Simulation summary

Compound, Symmetry, Method, Result
LaRhPd4, "Cmmm, #65", r²SCAN, "resistivity × MFP, worst axis 16.8 ×10⁻¹⁶ Ω m²"
PrPtAl, "Pnma, #62", r²SCAN, "resistivity × MFP, worst axis 25.8 ×10⁻¹⁶ Ω m²"
Mg9In2Ga, "P4/mmm, #123", r²SCAN, "resistivity × MFP, worst axis 10.9 ×10⁻¹⁶ Ω m²"
La4YAg5, P4/mmm, r²SCAN, "resistivity × MFP, worst axis 19.2 ×10⁻¹⁶ Ω m²"
Y8Ge5P, "I-4, #82", r²SCAN, "resistivity × MFP, worst axis 41.1 ×10⁻¹⁶ Ω m²"
Y2InGe2, "P4/mbm, #127", r²SCAN, "resistivity × MFP, worst axis 22.4 ×10⁻¹⁶ Ω m²"
RhPt, "R-3m, #166", r²SCAN, "resistivity × MFP, worst axis 5.36 ×10⁻¹⁶ Ω m²"
Fe5NiAl6, "Cmmm, #65", r²SCAN, "resistivity × MFP, worst axis 23.6 ×10⁻¹⁶ Ω m²; spin polarisation of the current -15 %"
YMn2Al9, "P6/mmm, #191", r²SCAN, "resistivity × MFP, worst axis 51.4 ×10⁻¹⁶ Ω m²; spin polarisation of the current -16 %"
Fe2Co5Pt5, "C2/m, #12", r²SCAN, "resistivity × MFP, worst axis 17.4 ×10⁻¹⁶ Ω m²; spin polarisation of the current 66 %"
Zr3Ir4Ge2Si2, Immm, r²SCAN, "resistivity × MFP, worst axis 24.0 ×10⁻¹⁶ Ω m²"
Y3Ir2PdIn3, "P-62m, #189", r²SCAN, "resistivity × MFP, worst axis 25.6 ×10⁻¹⁶ Ω m²"